RaNiCl6 in No. 166, in the RaPdCl6 lattice
functional: PET-MAD-S 1.6 (machine-learned potential)
G_VRH: 10.74 GPa
E_Hill: 27.03 GPa
single-crystal elastic constant C11: 22.85 GPa
single-crystal elastic constant C12: 8.13 GPa
single-crystal elastic constant C13: 15.59 GPa
single-crystal elastic constant C33: 72.23 GPa

Y2Si2S7 in No. 12
functional: MACE-MPA-0 (machine-learned potential)
G_VRH: 21.97 GPa
E_Hill: 57.99 GPa
Poisson's ratio ν_H in the Hill approximation: 0.320
longitudinal wave velocity of the polycrystalline aggregate: 5.456 km s⁻¹
isotropic aggregate V_S: 2.808 km s⁻¹
elastic-constant Debye temperature T_D: 320.9 K

LaCoAs in No. 109
functional: MACE-MPA-0 (machine-learned potential)
G_VRH: 37.02 GPa
E_Hill: 97.53 GPa
single-crystal elastic constant C11: 137.0 GPa
single-crystal elastic constant C12: 53.88 GPa
single-crystal elastic constant C13: 72.00 GPa
single-crystal elastic constant C33: 131.5 GPa

NbW4Mo in No. 12
functional: MACE-MPA-0 (machine-learned potential)
G_VRH: 132.1 GPa
E_Hill: 350.3 GPa
Poisson's ratio ν_H in the Hill approximation: 0.326
longitudinal wave velocity of the polycrystalline aggregate: 5.718 km s⁻¹
isotropic aggregate V_S: 2.904 km s⁻¹
elastic-constant Debye temperature T_D: 381.9 K